Computed values

We ran LAK on CrMo3C2 (Fmm2, No. 42) and found that its electronic density of states near the Fermi level (within about 0.4 eV) is 0.633 states/eV per atom.
When Cd substituting for Zn in BaCaZnS3 (Cmcm) (1 in 6) is calculated with HSE06 hybrid DFT, the ΔE_sub is 0.6 eV.
We ran TM on Nb2Au (Fmmm) and found that its electronic density of states near the Fermi level (within about 0.4 eV) is 0.663 states/eV per atom.
When Fe4CoNi3Pt4 (Imm2) is calculated with MACE-MPA-0 (machine-learned potential), the VRH shear modulus G is 90.27 GPa, the Young's modulus (Voigt–Reuss–Hill average) is 236.9 GPa, the largest normal-mode wavenumber at the simulation cell's Brillouin-zone center is 252.8 cm-1, the E_mix (ref. FeCoPt and FeNiPt, both P63/mmc) is -0.883 meV/atom, the polycrystalline Poisson's ratio ν (Hill average) is 0.312 and the longitudinal sound speed in the polycrystalline material is 5.027 km s⁻¹.
When the (100) surface of V9Ir (C2/m) (12.0 Å film) is calculated with HSE06 hybrid DFT, the electronic density of states near the Fermi level (within about 0.2 eV) is 0.868 states/eV per atom.
We ran r2SCAN+rVV10 on the (10-10) face of MgCu3Ga2 (P63/mmc, No. 194) (3.6 Å film) and found that its E_vac − E_F is 4.5 eV.
When SnAu2SbBi2 (Cm, No. 8) is calculated with HSE06 hybrid DFT, the volume per atom is 28 Å³/atom.
We ran DFT (PBEsol) on an arsenic-for-antimony substitution (As_Sb) in Au3Sb2 (R-3m, No. 166) (1 in 14) and found that its electronic density of states near the Fermi level (within about 0.4 eV) is 0.432 states/eV per atom.
When the (10-10) face of MgNi2In (P63/mmc, No. 194) (11.1 Å film) is calculated with optB86b-vdW, the electronic density of states near the Fermi level (within about 0.2 eV) is 0.702 states/eV per atom.
We ran OFR2 on BaMgCu (P4/nmm, No. 129) (remark: doubtful: it includes the strain energy of another functional's geometry) and found that its E_f is 0.0 eV atom⁻¹.
When the (110) face of Au3Sn2Bi2 (C2/m, No. 12) (8.1 Å film) is calculated with HISS, the E_vac − E_F is 4.3 eV.
We ran HSE06 hybrid DFT on the (100) face of NiS2 (Pnnm, No. 58) (13.6 Å film) and found that its electronic density of states near the Fermi level (within about 0.2 eV) is 0.569 states/eV per atom.
We ran r2SCAN meta-GGA on a neutral scandium vacancy (V_Sc) (6-fold site) in Sc5CSe4 (I4/m, No. 87) (30-atom cell) and found that its electronic density of states near the Fermi level (within about 0.4 eV) is 0.427 states/eV per atom.
We ran DFT (PBEsol) on the (100) face of USiSe (I4/mmm, No. 139) (5.8 Å film) and found that its E_surf is 1.5 J m-2.
When TaMnCo2 (Fm-3m, No. 225) is calculated with MACE-MPA-0 (machine-learned potential), the E_f is -0.2 eV atom⁻¹.
When a phosphorus-for-selenium substitution (P_Se) (next to 2 Pb and 4 Sn) in PbSnSe2 (P-1, No. 2) (1 in 12) is calculated with HSE06 hybrid DFT, the computed highest occupied to lowest unoccupied eigenvalue gap is 0.000 eV.